* ordered PbS0.8Te0.2 in I4/m, point defect Te_S×, 30-atom host supercell: LDA calculated gap between filled and empty levels 0.031 eV
* ordered Ge0.375Si0.625 in P3m1, point defect Vac_Ge× (site 2 of 3), 32-atom host supercell: SCAN calculated gap between filled and empty levels 0.000 eV
* Hf3S5Se in P3m1, point defect Cl_S (site 1 of 5), 1 of 20 replaced: PBE calculated gap between filled and empty levels 0.000 eV
* CdSb in Pbca, point defect Al_Cd, x_Al = 12.5%: PBE calculated gap between filled and empty levels 0.000 eV
* CuAlTe2 in P3m1, Cl substituting for Te (next to 3 Al and 1 Cu), 25% Cl: SCAN calculated gap between filled and empty levels 0.000 eV
* Au2P3 in C2/m: HSE06 calculated gap between filled and empty levels 0.089 eV
* rhombohedral Bi2Se3 in R-3m, Cl substituting for Se (6-fold site), 16.7% Cl: PBE+D3 calculated gap between filled and empty levels 0.000 eV
* GeSi5 in C2/m, point defect Bi_Ge, 1 of 6 replaced: PBEsol calculated gap between filled and empty levels 0.000 eV
* ScB7N8 in Cm, point defect Vac_N× (site 7 of 8), 48-atom host supercell: r²SCAN calculated gap between filled and empty levels 0.175 eV
* Li3As in Fm-3m, neutral As vacancy, 64-atom cell: LDA calculated gap between filled and empty levels 0.000 eV
* TiSn2S6 in C2/m, point defect Bi_Sn, 1 of 6 replaced: PBE+D3(BJ) calculated gap between filled and empty levels 0.000 eV
* SnGe7 in I-42m, neutral Ge vacancy (site 3 of 3), 32-atom cell: revPBE calculated gap between filled and empty levels 0.000 eV
* ordered In0.5Ga0.5N in R3m: PBE calculated gap between filled and empty levels 0.023 eV
* Ge2BiSb3Te8 in P1, Pb substituting for Sb (next to 3 Sb and 3 Te), 1 in 6: LDA calculated gap between filled and empty levels 0.000 eV
* ReNCl4 in I4: HSE06 calculated gap between filled and empty levels 1.803 eV
* Hg6STe5 in P3m1, point defect Te_Hg× (site 3 of 6), 36-atom host supercell: PBE+D3(BJ) calculated gap between filled and empty levels 0.136 eV